HISS run on In₃AlP₃Sb in R3m, +1.12% [0001]/[11-20] shear strain finished: calculated band gap = 0.57 eV
r²SCAN run on Sc₂Co₃Ir in R-3m finished: formation energy = -0.39 eV/atom
PBEsol run on ordered Cd₀.₅Hg₀.₅S in R3m (remark: without LO-TO splitting) finished: highest zone-center phonon = 291 cm-1
PBEsol run on Pd₄CuIn in P3m1 finished: lowest optical phonon at the zone centre (negative if imaginary) = 46.31 cm⁻¹
r²SCAN+D4 run on SrCdO₂ in P3₁21, at the lattice parameters of SrZnO₂ finished: lowest optical phonon at the zone centre (negative if imaginary) = -81.61 cm⁻¹, mean electronic relative permittivity = 4.185, long-wavelength refractive index (mean over directions) = 2.046, birefringence (extraordinary less ordinary index) = -0.008
PBEsol run on HfNiTi₂Si₄ in Pm finished: volume = 14.8 Å³/atom
HSE06+D3 run on TeSe₂ in C2 finished: volume = 30.5 Å³/atom
MACE-MPA-0 (machine-learned potential) run on Na₂Li₂HfO₄ in C2/m finished: formation energy = -2.46 eV/atom
WC run on Pd₃FeAg₂ in P4/mmm finished: magnetic moment = 0.63 μB/atom
r²SCAN+SOC run on V₃W₂ in R-3m finished: volume = 14.3 Å³/atom
r²SCAN+SOC run on WRu₂Cu in Fm-3m finished: volume = 13.7 Å³/atom
r²SCAN run on VAu4 in I4/mmm, -3% biaxial strain in the (001) plane finished: lattice constant a = 2.767 Å, lattice constant c = 21.44 Å, density = 16.97 g/cm³, mean distance to the nearest neighbour = 2.756 Å, shortest distance from Au to its first shell of neighbours = 2.749 Å, longest distance from Au to its first shell of neighbours = 3.013 Å
GW (G0W0@r²SCAN) run on ScSeF in C2/m finished: calculated smallest direct gap = 3.266 eV
HSE06 run on LaNiSi in I4₁md (remark: without LO-TO splitting) finished: highest zone-center phonon = 302 cm-1
PBEsol run on MnCdSe₂ in R-3m, at the lattice parameters of MnHgSe₂ finished: magnetic moment = 0.66 μB/atom
HSE06 run on AuSnSb in P2₁3 finished: lowest optical phonon at the zone centre (negative if imaginary) = 48.86 cm⁻¹
PBEsol run on TlZnF₃ in Pm-3m finished: mean lattice thermal conductivity at 300 K = 1.732 W/(m K), mean lattice thermal conductivity at 300 K with a single isotope of each element = 1.738 W/(m K)
PBEsol run on K3GeSe3 in C2/m, -3.6% biaxial strain in the (010) plane, other dimensions held finished: lowest optical phonon at the zone centre (negative if imaginary) = 50.89 cm⁻¹, mean electronic relative permittivity = 4.789, long-wavelength refractive index (mean over directions) = 2.188
r²SCAN run on L12 ZrPt₃, (001) in-plane biaxial strain of +0.75% finished: density = 17.14 g/cm³, mean distance to the nearest neighbour = 2.844 Å, shortest distance from Pt to its first shell of neighbours = 2.844 Å, longest distance from Pt to its first shell of neighbours = 2.865 Å, strain normal to the (001) plane = -0.752 %
r²SCAN run on NbIrTiAl in F-43m (remark: not the ground state) finished: magnetic moment = 0.74 μB/atom
PBEsol run on NaLiAgP in F-43m finished: volume = 15.9 Å³/atom
mTASK run on Sr2Ti2SnO8 in C2/m finished: hole mass (harmonic mean over directions) = 1.864 m_e
r²SCAN+D3(BJ)-ATM run on In₂O₃ in Pbcn finished: lowest optical phonon at the zone centre (negative if imaginary) = 95.97 cm⁻¹, mean electronic relative permittivity = 4.652, long-wavelength refractive index (mean over directions) = 2.157 [measured: In2O3 (Ia-3): electronic permittivity = 3.95, refractive index = 1.95 (at 1250 nm)]
N12 run on CdCN₂ in R-3m, +1.5% [0001]/[11-20] shear strain finished: lowest optical phonon at the zone centre (negative if imaginary) = 180.4 cm⁻¹